{"formula": "Ru₂AlSi₂", "sg": "P3̄m1, trigonal", "xc": "r²SCAN", "formation energy from the elements [eV/atom]": -0.43}